Computed values

Within HSE12, the (010) surface plane of Cu2AsSe2S (space group No. 36) (11.0 Å thin film) is found to have a theoretical band gap of 0.00 eV.

Within r2SCAN+rVV10, a sheet of GeBiTe3 (space group No. 11) (1L) is found to have a theoretical band gap of 0.00 eV.

Within optB88-vdW, the (11-20) surface plane of Ni2Pt2Fe (space group No. 160) (6.6 Å thin film) is found to have a theoretical band gap of 0.00 eV.

Within DFT-HSE06, the (101) surface plane of Al2CuSe4 (space group No. 121) (14.3 Å thin film) is found to have a theoretical band gap of 0.00 eV.

Within GW (G0W0 from r2SCAN), Rb2TlFeO4 (space group I-4) (remark: not the ground state) is found to have a theoretical band gap of 1.52 eV.

Hf3ZrFe4 (space group P4/mmm) was studied in DFT-HSE06, where its theoretical band gap equals 0.00 eV.

The (10-10) surface of Ba2Ag (space group P-3m1) (16.4 Å film) was studied in DFT-PBEsol, where its theoretical band gap equals 0.00 eV.

A (10-10) film of La6GaSn2 (about 7 Å thick (on the ordered crystal's own axes)) was studied in DFT-HSE06, where its theoretical band gap equals 0.00 eV.

Within DFT-HSE06, Bi3NaO4Br2 (space group No. 38) is found to have a theoretical band gap of 3.22 eV.

Within DFT-HSE06, the (101) surface of Nb4VGa3 (space group I4/mcm) (4.4 Å film) is found to have a theoretical band gap of 0.00 eV.

Within DFT-HSE06, the (10-10) surface plane of Ga2Pd2ScLa (space group No. 164) (7.7 Å thin film) is found to have a theoretical band gap of 0.00 eV.

Within vdW-DF3-opt1, the (110) surface of VNiGa (space group I4mm) (15.1 Å film) is found to have a theoretical band gap of 0.00 eV.